DFT results

According to r²SCAN, O12S3TiZn [R3c] has a rms displacement along one axis at 0 K (Zn) of 0.046 Å, a rms displacement along one axis at 0 K (Ti) of 0.039 Å, a rms displacement along one axis at 0 K (S) of 0.042 Å and a rms displacement along one axis at 0 K (O) of 0.065 Å.
According to r²SCAN, AgMgO4P [I-4] has a rms displacement along one axis at 0 K (Ag) of 0.049 Å, a rms displacement along one axis at 0 K (Mg) of 0.053 Å, a rms displacement along one axis at 0 K (P) of 0.044 Å and a rms displacement along one axis at 0 K (O) of 0.063 Å.
At the r²SCAN level, Cu2GeS4Sr [C2] shows a rms displacement along one axis at 0 K (Sr) of 0.048 Å, a rms displacement along one axis at 0 K (Cu) of 0.059 Å, a rms displacement along one axis at 0 K (Ge) of 0.042 Å and a rms displacement along one axis at 0 K (S) of 0.054 Å.
According to r2SCAN+rVV10, Cd3SSe2 [Cc] has a rms displacement along one axis at 0 K (Cd) of 0.048 Å, a rms displacement along one axis at 0 K (Se) of 0.046 Å and a rms displacement along one axis at 0 K (S) of 0.054 Å.